When Ca3SbBr3 (Pm-3m) is calculated with r2SCAN + spin-orbit coupling, the SOC-induced split-off energy of the valence band is 0.52 eV, the hole-band spin splitting is 0.00 meV, the spin-splitting coefficient αVB is 0.00 eV Å, the CB split-off energy is 0.006 eV and the energy separation of the spin-split conduction bands is 0.00 meV.
When magnesium fluorozirconate (Fm-3m) is calculated with r2SCAN + spin-orbit coupling, the SOC-induced split-off energy of the valence band is 0.032 eV, the hole-band spin splitting is 0.00 meV, the spin-splitting coefficient αVB is 0.00 eV Å, the CB split-off energy is 0.11 eV and the energy separation of the spin-split conduction bands is 0.00 meV.